crystal & system & theory & remark & ²H quadrupole coupling constant C_Q [MHz] & electric-field-gradient (EFG) asymmetry η \\
\hline
amorphous InGaZnO_x (In/Ga/Zn molar ratio 1/4/1) & H atom (neighbours Ga at 1.53 Å (which has 4 O); nearest O at 2.50 and 2.63 Å) at an O vacancy holding one H (charge -1; as H on metal; the missing O was bonded to 1 In and 2 Ga; nearest metals Ga at 1.7 Å, In at 1.8 Å, Ga at 2.3 Å, Ga at 3.2 Å and Ga at 3.3 Å) & r²SCAN & such values missed their lab check, which had only other elements; a learned potential made the glass; metals trap two of the electrons, and in HSE06 such forms are almost never as stable as charge +1 & 0.086 & 0.03 \\
amorphous In-Zn oxide (In:Zn = 1:5) & H atom (neighbours Zn at 1.70 Å (which has 3 O), In at 1.98 Å (4 O); nearest O at 2.54 and 2.55 Å) at an O vacancy holding one H (charge +1; as H on metal; the missing O was bonded to 1 In and 4 Zn; nearest metals Zn at 1.8 Å, Zn at 2.2 Å, In at 2.2 Å, Zn at 2.6 Å and Zn at 2.7 Å) & r²SCAN & such values missed their lab check, which had only other elements; a learned potential made the glass & 0.059 & 0.12 \\
InGaZnO₄ in the amorphous phase & H atom (of a hydroxyl; nearest O at 0.979 and 1.81 Å; its O has Zn at 1.93 Å (which has 4 O), In at 2.13 Å (6 O), Zn at 2.17 Å (5 O)) at interstitial H (charge +1; as a hydroxyl; nearest metals Zn at 2.2 Å, Zn at 2.4 Å, In at 2.5 Å, Ga at 2.7 Å and Ga at 2.8 Å) & r²SCAN & such values missed their lab check, which had only other elements; a learned potential made the glass & 0.250 & 0.04 \\
amorphous InGaZnO_x (In/Ga/Zn molar ratio 3/1/2) & H atom (neighbours Zn at 1.91 Å (which has 3 O), In at 1.94 Å (5 O); nearest O at 2.63 and 2.66 Å) at an O vacancy holding one H (charge +1; as H on metal; the missing O was bonded to 3 In and 1 Zn; nearest metals Zn at 2.0 Å, In at 2.2 Å, In at 2.5 Å, In at 2.5 Å and In at 3.6 Å) & LAK on r2SCAN geometries & such values missed their lab check, which had only other elements; a learned potential made the glass & 0.042 & 0.12 \\
amorphous InGaO_x (In/Ga = 3/1) & H atom (neighbours In at 1.88 Å (which has 5 O), In at 2.16 Å (5 O), In at 2.44 Å (5 O); nearest O at 2.55 and 2.58 Å) at an O vacancy holding one H (charge +1; as H on metal; the missing O was bonded to 4 In; nearest metals In at 2.0 Å, In at 2.4 Å, In at 2.5 Å, In at 2.6 Å and In at 3.2 Å) & LAK on r2SCAN geometries & such values missed their lab check, which had only other elements; a learned potential made the glass; the sign means little, as η is near 1 & -0.027 & 0.92 \\
amorphous InZnO_x (In/Zn = 2/1) & H atom (of a hydroxyl; nearest O at 0.984 and 1.73 Å; its O has Zn at 1.96 Å (which has 4 O), In at 2.30 Å (5 O), In at 2.49 Å (7 O)) at interstitial H (charge -1; as a hydroxyl; nearest metals In at 2.3 Å, Zn at 2.3 Å, In at 2.4 Å, In at 2.5 Å and In at 2.9 Å) & r²SCAN & such values missed their lab check, which had only other elements; a learned potential made the glass; it may ionize in a larger cell; metals trap two of the electrons, and in HSE06 such forms are almost never as stable as charge +1; includes a lasting rearrangement of the glass & 0.229 & 0.05 \\
amorphous InGaZnO_x (In/Ga/Zn molar ratio 1/2/1) & H atom (neighbours Ga at 1.67 Å (which has 4 O), Zn at 1.74 Å (4 O); nearest O at 2.39 and 2.41 Å) at interstitial H (charge -1; as H on metal; nearest metals Ga at 1.7 Å, Zn at 1.7 Å, Ga at 2.5 Å, Zn at 2.7 Å and Ga at 3.0 Å) & HSE06 on r2SCAN geometries & such values missed their lab check, which had only other elements; a learned potential made the glass; usually not the lowest form at this charge; includes a lasting rearrangement of the glass & 0.053 & 0.58 \\
amorphous In-Ga-Zn oxide (In:Ga:Zn = 1:3:6) & H atom (of a hydroxyl; nearest O at 0.988 and 1.82 Å; its O has Ga at 1.89 Å (which has 3 O), Ga at 1.95 Å (4 O)) at an O vacancy holding two H (charge +2; as one H on metal and a hydroxyl; the missing O was bonded to 1 Ga and 3 Zn; nearest metals Ga at 1.7 Å, Zn at 2.0 Å, Zn at 2.1 Å, Zn at 2.4 Å and Ga at 3.3 Å) & r²SCAN & such values missed their lab check, which had only other elements; a learned potential made the glass; includes a lasting rearrangement of the glass & 0.228 & 0.11 \\
amorphous In-Ga-Zn oxide (In:Ga:Zn = 2:1:1) & H atom (of a hydroxyl; nearest O at 0.969 and 2.32 Å; its O has Zn at 2.03 Å (which has 4 O), In at 2.21 Å (5 O), In at 2.38 Å (7 O)) at an O vacancy holding two H (charge +2; as one H on metal and a hydroxyl; the missing O was bonded to 3 In and 1 Zn; nearest metals Zn at 1.8 Å, In at 2.1 Å, In at 2.4 Å, In at 2.4 Å and Ga at 3.8 Å) & r²SCAN & such values missed their lab check, which had only other elements; a learned potential made the glass & 0.290 & 0.03 \\
amorphous InGaZnO_x (In/Ga/Zn molar ratio 2/2/1) & H atom (neighbours Ga at 1.78 Å (which has 5 O), In at 2.02 Å (5 O); nearest O at 2.44 and 2.45 Å) at interstitial H (charge -1; as H on metal; nearest metals Ga at 1.8 Å, In at 2.0 Å, In at 2.7 Å, In at 3.0 Å and Ga at 3.0 Å) & r²SCAN & such values missed their lab check, which had only other elements; a learned potential made the glass; usually not the lowest form at this charge; the sign means little, as η is near 1 & 0.034 & 0.99 \\
amorphous InGaZnO_x (In/Ga/Zn molar ratio 2/1/2) & H atom (of a hydroxyl; nearest O at 0.991 and 1.72 Å; its O has Ga at 1.96 Å (which has 5 O), In at 2.25 Å (6 O), In at 2.43 Å (5 O)) at interstitial H (charge -1; as a hydroxyl; nearest metals Ga at 2.3 Å, In at 2.4 Å, In at 2.6 Å, Zn at 2.7 Å and In at 2.9 Å) & HSE06 on r2SCAN geometries & such values missed their lab check, which had only other elements; a learned potential made the glass; metals trap two of the electrons, and in HSE06 such forms are almost never as stable as charge +1 & 0.212 & 0.11 \\
amorphous GaZnO_x (Ga/Zn = 1/2) & H atom (of a hydroxyl; nearest O at 1.020 and 1.59 Å; its O has Ga at 1.87 Å (which has 3 O), Zn at 2.03 Å (4 O), Zn at 2.15 Å (4 O)) at an O vacancy holding two H (charge +2; as one H on metal and a hydroxyl; the missing O was bonded to 2 Ga and 1 Zn; nearest metals Ga at 1.8 Å, Ga at 1.9 Å, Zn at 2.3 Å, Zn at 2.7 Å and Zn at 3.6 Å) & HSE06 on r2SCAN geometries & such values missed their lab check, which had only other elements; a learned potential made the glass & 0.152 & 0.09 \\
amorphous InGaZnO_x (In/Ga/Zn molar ratio 1/1/4) & H atom (neighbours Zn at 1.60 Å (which has 3 O), Zn at 1.73 Å (4 O); nearest O at 2.62 and 2.72 Å) at interstitial H (charge -1; as H on metal; nearest metals Zn at 1.6 Å, Zn at 1.7 Å, Zn at 2.9 Å, Ga at 3.2 Å and In at 3.5 Å) & HSE06 on r2SCAN geometries & such values missed their lab check, which had only other elements; a learned potential made the glass; usually not the lowest form at this charge; includes a lasting rearrangement of the glass & 0.062 & 0.56 \\
amorphous InGaZnO_x (In/Ga/Zn molar ratio 3/2/1) & H atom (of a hydroxyl; nearest O at 0.984 and 1.89 Å; its O has Ga at 2.05 Å (which has 6 O), In at 2.26 Å (5 O), In at 2.54 Å (5 O)) at interstitial H (charge +1; as a hydroxyl; nearest metals Ga at 2.4 Å, In at 2.6 Å, Zn at 2.6 Å, Ga at 2.8 Å and In at 3.1 Å) & HSE06 on r2SCAN geometries & such values missed their lab check, which had only other elements; a learned potential made the glass & 0.243 & 0.01 \\
amorphous InGaZnO_x (In/Ga/Zn molar ratio 5/1/3) & H atom (of a hydroxyl; nearest O at 0.983 and 1.88 Å; its O has In at 2.18 Å (which has 6 O), In at 2.20 Å (5 O), Zn at 2.33 Å (5 O)) at interstitial H (charge +1; as a hydroxyl; nearest metals In at 2.5 Å, In at 2.7 Å, Zn at 2.8 Å, In at 2.9 Å and In at 3.0 Å) & LAK on r2SCAN geometries & such values missed their lab check, which had only other elements; a learned potential made the glass & 0.242 & 0.03 \\
amorphous InGaZnO_x (In/Ga/Zn molar ratio 5/1/6) & H atom (neighbours Zn at 1.64 Å (which has 4 O), In at 1.85 Å (5 O), Zn at 2.09 Å (3 O); nearest O at 2.66 and 2.68 Å; H at 2.23 Å) at an O vacancy holding two H (charge 0; as two H on metals; the missing O was bonded to 1 In and 3 Zn; nearest metals Zn at 1.9 Å, Zn at 1.9 Å, In at 2.1 Å, Zn at 2.2 Å and In at 3.6 Å) & HSE06 on r2SCAN geometries & such values missed their lab check, which had only other elements; a learned potential made the glass & 0.074 & 0.48 \\